Calculated properties

When an individual Sn adatom at the Ru(0001) B-step with triangular microfacets is calculated with transition-state theory on r2SCAN+rVV10 with PBEsol's prefactor (remark: this method missed its lab check on barriers; the program warned about an electronic state; the slab's magnetism may be an artefact), the terrace hopping rate per path at 25 °C is 6.4e+09 s⁻¹, the terrace hopping rate per path at 100 °C is 1.9e+10 s⁻¹ and the terrace hopping rate per path at 250 °C is 6.5e+10 s⁻¹.
When a Ta monomer at a close-packed step on Ir(100) is calculated with transition-state theory on PBEsol with r2SCAN+rVV10's prefactor (remark: the same calculation in r2SCAN+rVV10 missed its lab check on barriers), the terrace hopping rate per path at 25 °C is 2.7e-14 s⁻¹, the terrace hopping rate per path at 100 °C is 4.4e-09 s⁻¹, the terrace hopping rate per path at 250 °C is 0.0038 s⁻¹ and the terrace hopping rate per path at 400 °C is 7.5 s⁻¹.
When a single Nb adatom at an A step (with a square microfacet) of Ag(111) is calculated with transition-state theory on r2SCAN+rVV10 (remark: this method missed its lab check on barriers; the adatom is metastable, as it's lower once it enters or rearranges the surface; only a scale, as the barrier is under 3 kT), the terrace hopping rate per path at 25 °C is 4.4e+11 s⁻¹, the terrace hopping rate per path at 100 °C is 5.2e+11 s⁻¹, the terrace hopping rate per path at 250 °C is 6.3e+11 s⁻¹ and the terrace hopping rate per path at 400 °C is 7e+11 s⁻¹.
When a single Pd adatom at a close-packed step of Pd(100) is calculated with transition-state theory on PBEsol (remark: the same calculation in r2SCAN+rVV10 missed its lab check on barriers), the terrace hopping rate per path at 25 °C is 0.024 s⁻¹, the terrace hopping rate per path at 100 °C is 16 s⁻¹, the terrace hopping rate per path at 250 °C is 27000 s⁻¹ and the terrace hopping rate per path at 400 °C is 1.6e+06 s⁻¹.
When a Zr monomer at a close-packed step on Ta(110) is calculated with transition-state theory on RPBE with PBEsol's prefactor (remark: the same calculation in r2SCAN+rVV10 missed its lab check on barriers), the terrace hopping rate per path at 25 °C is 7e+07 s⁻¹, the terrace hopping rate per path at 100 °C is 5.3e+08 s⁻¹, the terrace hopping rate per path at 250 °C is 5.3e+09 s⁻¹ and the terrace hopping rate per path at 400 °C is 1.9e+10 s⁻¹.
When the isolated Mg adatom on Hf(0001) at an A step (square microfacet) is calculated with transition-state theory on RPBE with PBEsol's prefactor (remark: the same calculation in r2SCAN+rVV10 missed its lab check on barriers; the slab's magnetism may be an artefact), the terrace hopping rate per path at 25 °C is 9.6e+10 s⁻¹.